DFT results

We ran GAM on cubic perovskite barium metasilicate and found that its theoretical Eg is 0.85 eV.